Calculated properties

compound  system  method  remark  result
reaction Rh(C2H4)2(Cp)* → Rh(cyclo[CCHCHCHCH])(C2H4)2* + H* on Rh(211) precovered with 1.7 (Cp) per nm²  surface cell area 1.78 nm²  optB88-vdW//rev-vdW-DF2  the same calculation in rev-vdW-DF2 missed its lab check on clean surfaces' barriers; the layer rearranges into a higher form than its reference, and a lower one may exist; an adsorbate's ring lies on the surface, and has nearly left its metal; an adsorbed state may be short-lived; the search may have missed a lower arrangement of the layer  ETS − EIS, with the adsorbed reactant as initial state 0.92 eV
N2H4* → NH2NH* + H* on Ru(0001) precovered with 2.9 PF3/nm²  surface cell area 1.02 nm²  rev-vdW-DF2  this method missed its lab check on clean surfaces' barriers  ETS − EIS, with the adsorbed reactant as initial state 1.01 eV; reverse activation energy relative to the separately adsorbed products 1.59 eV; ΔEa,app (covered − clean), with gas-phase reference states -0.15 eV
elementary step HCOOH(ad) → COOH(ad) + H(ad) on acac-modified Mo(110) (ligand density 2.3 nm⁻²)  1.75 nm² cell, acac: acetylacetonate  optB88-vdW//rev-vdW-DF2  the same calculation in rev-vdW-DF2 missed its lab check on clean surfaces' barriers; the layer has a lower arrangement that the search missed; the saddle is mainly another motion than the bond's breaking  ETS − EIS, with the adsorbed reactant as initial state 0.20 eV; reverse activation energy relative to the separately adsorbed products 0.46 eV
reaction Mo((CH3)3CN)2(N(CH3)2)2* → Mo(CH3C(CH2)(CH3)N)((CH3)3CN)(N(CH3)2)2* + H* on Si-terminated tetragonal MoSi2(112) precovered with 4.8 CH3 per nm²  surface cell area 1.65 nm²  r2SCAN+rVV10//rev-vdW-DF2  the same calculation in rev-vdW-DF2 missed its lab check on clean surfaces' barriers; the surface itself rearranges; the layer rearranges into a higher form than its reference, and a lower one may exist  ETS − EIS, with the adsorbed reactant as initial state 2.04 eV; apparent activation barrier, referenced to the gas-phase reactant 1.37 eV
the reaction Cu(P(CH3)3)(Cp)* → Cu(cyclo[CCHCHCHCH])(P(CH3)3)* + H* on Al-terminated θ-CuAl2(001) precovered with 2.7 CH3CH(CH2)CH3 per nm²  1.83 nm² cell  r2SCAN+rVV10//rev-vdW-DF2  the same calculation in rev-vdW-DF2 missed its lab check on clean surfaces' barriers; the surface itself rearranges; a bond is so stretched that an adsorbate may be little more than its pieces; the layer rearranges into a higher form than its reference, and a lower one may exist; the barrier may be far too high, as the path may not begin at the reactant's lowest pose; the search may have missed a lower arrangement of the layer  ETS − EIS, with the adsorbed reactant as initial state 0.97 eV
the reaction Ni(dmap)2* → Ni(CH3N(CH3)CH2C(CH3)O)(dmap)* + H* on Ni/Si-terminated NiSi(111) precovered with 2.6 Si per nm²  1.54 nm² cell, dmap: 1-dimethylamino-2-propoxide  optB88-vdW//rev-vdW-DF2  the same calculation in rev-vdW-DF2 missed its lab check on clean surfaces' barriers; the barrier may be too high, as the path starts above the reactants' lowest state  ETS − EIS, with the adsorbed reactant as initial state 1.04 eV; apparent activation barrier, referenced to the gas-phase reactant -1.00 eV
CH2CO* → CH2C* + O* on Ir(100)  -  optB88-vdW//rev-vdW-DF2  the same calculation in rev-vdW-DF2 missed its lab check  ETS − EIS, with the adsorbed reactant as initial state 0.80 eV; apparent activation barrier, referenced to the gas-phase reactant -1.50 eV
CH3F(a) → CH3(a) + F(a) on Ti5Si3(0001)-Si/Ti  -  rev-vdW-DF2  this method missed its lab check; the program warned about an electronic state  ETS − EIS, with the adsorbed reactant as initial state 0.45 eV; apparent activation barrier, referenced to the gas-phase reactant -0.13 eV
dissociation of adsorbed Al(CH3CH(CH2)CH3)F2 into adsorbed Al(CH3CH(CH2)CH3)F and F on Al/Ru-terminated RuAl(110)  -  rev-vdW-DF2  this method missed its lab check; the top lies below the separated reactants or products  ETS − EIS, with the adsorbed reactant as initial state 0.42 eV; apparent activation barrier, referenced to the gas-phase reactant -1.48 eV
surface reaction Ni(C2H4)Cl_ads → NiCl_ads + C2H4_ads on NiAl(100), Al termination  -  RPBE//rev-vdW-DF2  -  ETS − EIS, with the adsorbed reactant as initial state 0.58 eV
CH3CH(CH3)NCC* fragmentation step giving CH3CH(CH3)N* + C2* on a CoSi2(110) slab with an Co/Si mixed termination  -  r2SCAN+rVV10//rev-vdW-DF2  the same calculation in rev-vdW-DF2 missed its lab check  ETS − EIS, with the adsorbed reactant as initial state 0.56 eV
reaction Co(tmeda)* → Co(CH3N(CH2)CH2CH2N(CH3)CH3)* + H* on Al/Co-terminated CoAl(110) precovered with 5.5 AlCl per nm²  0.91 nm² cell, tmeda: tetramethylethylenediamine  rev-vdW-DF2  this method missed its lab check on clean surfaces' barriers; an adsorbed state may be short-lived  ETS − EIS, with the adsorbed reactant as initial state 0.92 eV; reverse activation energy relative to the separately adsorbed products 0.99 eV
elementary step SiH2I2* → SiH2I* + I* on the Si termination of Mo3Si(110) at 14.8 nm⁻² F precoverage  surface cell area 1.35 nm²  RPBE//rev-vdW-DF2  the surface itself rearranges; the layer rearranges into a lower form than its reference; an adsorbed state may be short-lived; it may split as it lands; the layer has a lower arrangement that the search missed; counts from the reactant's rearranged layer; the top may be too high, as its layer is in a higher form than the reactant's; may include a further rebuilding of the surface; only an estimate, as no saddle converged; the reactant is unbound in this method, so this means little  ETS − EIS, with the adsorbed reactant as initial state 3.79 eV
RhF6* → RhF5* + F* step on RhSi(011) with Si termination, MnP prototype, axes b < a < c, and 7.6 Cl per nm² preadsorbed  surface cell area 1.58 nm²  r2SCAN+rVV10//rev-vdW-DF2  the same calculation in rev-vdW-DF2 missed its lab check on clean surfaces' barriers; the layer rearranges into a higher form than its reference, and a lower one may exist; an adsorbed state may be short-lived; it may split as it lands  ETS − EIS, with the adsorbed reactant as initial state 0.19 eV
Al(C2H5)2Cl(ads) → Al(C2H5)2(ads) + Cl(ads) on Al-terminated Ni2Al3(10-11)  -  r2SCAN+rVV10//rev-vdW-DF2  the same calculation in rev-vdW-DF2 missed its lab check  ETS − EIS, with the adsorbed reactant as initial state 0.18 eV; apparent activation barrier, referenced to the gas-phase reactant -1.73 eV
reaction Al(CH3CH(CH2)CH3)(iPr-amd)* → Al(CH3CH(CH2)CH3)* + iPr-amd* on Al/Cu-terminated η2-CuAl(001) (axes b < c < a)  iPr-amd: N,N'-diisopropylacetamidinate  optB88-vdW//rev-vdW-DF2  the same calculation in rev-vdW-DF2 missed its lab check  ETS − EIS, with the adsorbed reactant as initial state 1.01 eV
the reaction Hf(N(CH3)2)3(NH2)(Cp)* → Hf(N(CH3)2)3Cp(NH)* + H* on Hf/N-terminated HfN(100)  -  optB88-vdW//rev-vdW-DF2  the same calculation in rev-vdW-DF2 missed its lab check; only an estimate, as no saddle converged  ETS − EIS, with the adsorbed reactant as initial state 1.12 eV
RuO4* → RuO3* + O* on CsCl-type RuSi(110), Ru/Si termination, 16.5 Ru per nm² precoverage  surface cell area 0.97 nm²  rev-vdW-DF2  this method missed its lab check on clean surfaces' barriers; the surface itself rearranges; it may split as it lands; the program warned about an electronic state  ETS − EIS, with the adsorbed reactant as initial state 0.19 eV
the reaction Al(N(CH3)2)2(MeCp)* → Al(N(CH3)2)(MeCp)* + N(CH3)2* on Al-terminated D023-ZrAl3(110)  -  RPBE//rev-vdW-DF2  -  ETS − EIS, with the adsorbed reactant as initial state 0.37 eV; apparent activation barrier, referenced to the gas-phase reactant -0.64 eV
reaction Al(N(CH3)2)2(CH3)* → Al(N(CH3)2)(CH3)* + N(CH3)2* on Al-terminated Al3Ti(110) precovered with 8.6 C per nm²  surface cell area 1.4 nm²  rev-vdW-DF2  this method missed its lab check on clean surfaces' barriers; the surface itself rearranges; the layer rearranges into a lower form than its reference; the layer has a lower arrangement that the search missed; counts from the reactant's rearranged layer; may include a further rebuilding of the surface  ETS − EIS, with the adsorbed reactant as initial state 0.47 eV; reverse activation energy relative to the separately adsorbed products 0.69 eV
CF2O* → CFO* + F* on Pt(111)  -  rev-vdW-DF2  this method missed its lab check  ETS − EIS, with the adsorbed reactant as initial state 0.32 eV; apparent activation barrier, referenced to the gas-phase reactant 0.12 eV
bond scission in Ta(CO)3* to give Ta(CO)2* and CO* on the N-terminated ε-TaN(10-11) slab  -  RPBE//rev-vdW-DF2  -  ETS − EIS, with the adsorbed reactant as initial state 0.44 eV
elementary step *SiH3N(C(CH3)(NCH(CH3)2))(CH(CH3)2) → *iPr-amd + *SiH3 on CoSi(100) (Co/Si-terminated)  iPr-amd: N,N'-diisopropylacetamidinate  RPBE//rev-vdW-DF2  a lower, chelated state may have been missed; a lower path, on which other bonds change too, may exist; it probably has a faster way to split  ETS − EIS, with the adsorbed reactant as initial state 1.79 eV